Computed values

Task: estimate the HSE06 result for orthorhombic Ti2NbNi3Cu3Al3 (space group Imm2) (at 20 GPa).
Answer: DOS near EF (about ±0.4 eV) 0.200 states/eV per atom

Task: estimate the GGA-PBEsol result for Mn4Co2GaSi (space group P-4m2) (+2.4% biaxial strain in the (001) plane, other dimensions held) (remark: doubtful).
Answer: nearest-neighbor distance averaged over all atoms 2.451 Å, shortest Ga–X distance (X in the first shell) 2.488 Å and longest Ga–X distance (X = first-shell neighbor) 2.492 Å

Task: estimate the r2SCAN+rVV10 result for trigonal ScNiCuAl intermetallic (space group P-3m1).
Answer: volume per atom 14.7 Å3/atom

Q: What does HSE06 give for trigonal barium iron tin oxide (Ba3FeSn2O9) (space group P-3m1) (uniaxial strain ∥ [11-20]: +0.8%)?
A: The maximum local spin moment is 3.825 Bohr magnetons.

Task: estimate the r²SCAN result for orthorhombic platinum palladium nickel silicide (PtPd3Ni2Si3) (space group Amm2) ((001) plane strained biaxially by +1.5%, remaining dimensions unchanged).
Answer: nearest-neighbor distance averaged over all atoms 2.381 Å, shortest Pd–X distance (X in the first shell) 2.388 Å and longest Pd–X distance (X = first-shell neighbor) 2.937 Å

Q: What does LDA give for rhombohedral indium thallium chloride (InTlCl6) (space group R-3)?
A: The volume per atom is 23.2 Å3/atom.

Q: What does RPA@r2SCAN give for tetragonal VPO5 (space group P4/nmm) (relaxed from P4/nmm)?
A: The ΔEf is -2.30 eV/atom.
In experiments on VPO5 (phase not stated), the formation enthalpy is -1658.5 kJ/mol, or -2.4556 eV/atom (298 K).

Q: What does r²SCAN give for cubic VRu7 intermetallic (space group Fm-3m)?
A: The G_Hill is 170.9 GPa, the VRH Young's modulus is 434.7 GPa, the C11 is 459.1 GPa, the C12 is 245.9 GPa, the C44 is 234.7 GPa and the ν (Hill average) is 0.271.

Q: What does r²SCAN give for TiMoSe2Te2 (space group P3m1) (+2.4% biaxial strain in the (0001) plane, other dimensions held) (remark: doubtful: the average over energy may be far from the value at the Fermi level itself, and can even change the other way)?
A: The DOS near EF (about ±0.2 eV) is 0.305 states/eV per atom.

Task: estimate the GGA-PBEsol result for monoclinic titanium niobium nickel silicide (TiNb2NiSi4) (space group Pm).
Answer: mass density 5.844 g/cm³, nearest-neighbor distance averaged over all atoms 2.405 Å, unit-cell edge length a 4.917 Å, lattice parameter b 3.706 Å, unit-cell edge length c 6.406 Å and β (conventional cell) 99.91 °

Q: What does DD-r2SCANH give for monoclinic TeSe3O8 (space group Pm) (uniaxial ε_[010] = +2%, ε⊥ = 0)?
A: The strong-absorption edge at α = 10 × 10⁴ cm⁻¹ is 5.960 eV, the power reflection coefficient at 589 nm is 10.98 %, the real part of the complex refractive index at 589 nm is 1.991, the imaginary refractive index (589 nm) is 0.000, the real part of the complex refractive index at 193 nm is 3.074 and the imaginary refractive index (193 nm) is 0.646.

Task: estimate the GGA-PBEsol result for rhombohedral cadmium scandium tin oxide (CdSc2SnO6) (space group R3) (uniaxial strain ∥ [0001]: +1%).
Answer: optical transition energy (median) 7.422 eV, elastic strain energy 0.531 meV per atom and uniaxial tensile stress (negative in compression) 1.631 GPa